Calculated properties

Within rVV10, AgSnBi [I4mm, #107] is found to have a cell volume per atom of 26.5 Å^3/atom.
Within PBEsol, HfLi$_4$Zn [F-43m, #216] is found to have an E$_f$ of 0.25 eV/atom.
HfVMoGa4 [I-4m2] was studied in HSE06, where its E$_f$ equals -0.37 eV/atom.
Within r2SCAN+rVV10, MgHf$_3$Ir$_2$NiIn$_2$ [Amm2, #38] is found to have a cell volume per atom of 17.7 Å^3/atom.
Sr4PbS5 [I4/m] was studied in GLLB-SC, where its computed lowest direct bandgap equals 3.943 eV.
Within PBEsol, RbSc$_5$Te$_4$Se$_4$ [Cm, #8] (+1.2% biaxial strain parallel to (001)) is found to have a computed VBM–CBM gap of 0.41 eV.
RhNiAgIn$_3$ [Amm2, #38] (+1% biaxial strain parallel to (001)) was studied in PBEsol, where its electronic density of states near the Fermi level (within about 0.2 eV) equals 0.434 states/eV per atom and its mean biaxial stress (tension positive) equals 1.875 GPa.
ThMn$_2$Si$_2$ [I4/mmm, #139] (moments aligned in the same direction) was studied in PBEsol, where its net spin moment equals 0.68 μ_B/atom.
CdSnF6 [R-3] was studied in r2SCAN0, where its computed VBM–CBM gap equals 7.42 eV.
C$_6$H$_8$O$_4$ [P1, #1] (pressure: 2 GPa) was studied in rVV10 (remark: doubtful), where its conduction-band effective mass equals 2.32 m₀.
Within HSE06, HgInAsSe [R3m] (+2.25% shear strain between [1-100] and [11-20]) is found to have a computed VBM–CBM gap of 0.17 eV.
Within PBEsol, Mg$_7$Se$_5$Te$_2$ [R3m, #160] is found to have a conduction-band effective mass of 0.18 m₀.